First-principles data

| Compound | Space group | Case | Method | Result |
|---|---|---|---|---|
| CaLaNi | I4mm | - | WC | average DOS within approximately ±0.2 eV of the Fermi level 1.146 states/eV per atom |
| HfVS₂Se₂ | C2/m | - | PBEsol+SOC | average DOS within approximately ±0.2 eV of the Fermi level 0.483 states/eV per atom; maximum site-projected spin moment 1.121 Bohr magnetons; maximum absolute local orbital moment 0.022 Bohr magnetons |
| Cd4SSeTe2 | Pmm2 | - | vdW-DF-C09 | average DOS within approximately ±0.2 eV of the Fermi level 0.229 states/eV per atom |
| CSi₃ | R3m | - | LDA | average DOS within approximately ±0.2 eV of the Fermi level 0.212 states/eV per atom; average Fermi velocity 7.529 10⁵ m/s |
| CoNi3Pd2 | P3m1 | - | LAK | average DOS within approximately ±0.2 eV of the Fermi level 0.837 states/eV per atom; near-EF spin polarization -63.20 %; maximum site-projected spin moment 1.993 Bohr magnetons |
| Au5Sn | R32 | -0.75% uniaxial strain along [0001] | TASK | average DOS within approximately ±0.2 eV of the Fermi level 0.258 states/eV per atom |
| CuAgHgSnSe2Te2 | C2 | +1.6% biaxial strain in the (010) plane, other dimensions held | LDA | average DOS within approximately ±0.2 eV of the Fermi level 0.120 states/eV per atom |
| ScZrNi₄Al₂ | P6̄m2 | - | PBEsol | average DOS within approximately ±0.2 eV of the Fermi level 0.750 states/eV per atom; Hill-averaged shear modulus GH 55.09 GPa; E_Hill 146.8 GPa; elastic stiffness constant C11 229.0 GPa; elastic stiffness constant C12 117.9 GPa; elastic stiffness constant C13 103.1 GPa |
| Ir₂RhPt | I4̄m2 | - | SCAN | average DOS within approximately ±0.2 eV of the Fermi level 0.950 states/eV per atom; average Fermi velocity 5.056 10⁵ m/s |
| V₃Si | Pm3̄m | - | MS-B86bl | average DOS within approximately ±0.2 eV of the Fermi level 1.278 states/eV per atom; average Fermi velocity 1.893 10⁵ m/s |
| Ba2SrNa | Cmmm | - | HSE06 | average DOS within approximately ±0.2 eV of the Fermi level 1.119 states/eV per atom; average Fermi velocity 2.746 10⁵ m/s |
| ordered Ta₀.₄Nb₀.₆ | Fmmm | - | PBEsol | average DOS within approximately ±0.2 eV of the Fermi level 1.452 states/eV per atom; Hill-averaged shear modulus GH 45.26 GPa; E_Hill 125.9 GPa; polycrystalline Poisson's ratio ν (Hill average) 0.391; polycrystalline longitudinal sound velocity 4.567 km s⁻¹; polycrystalline transverse sound velocity 1.935 km s⁻¹ |